When Sn₃N₄ (tritin tetranitride) (#220) is calculated with WC (remark: doubtful: it includes the strain energy of another functional's geometry), the energy relative to the P31c structure is -25.54 meV/atom.
When γ-Si3N4 (Fd-3m) is calculated with DFT (LDA) (remark: doubtful: it includes the strain energy of another functional's geometry), the energy relative to the P31c structure is 68.59 meV/atom.
We ran TPSS on β-trigermanium tetranitride (#176) (remark: doubtful: it includes the strain energy of another functional's geometry) and found that its energy relative to the P31c structure is 4.27 meV/atom.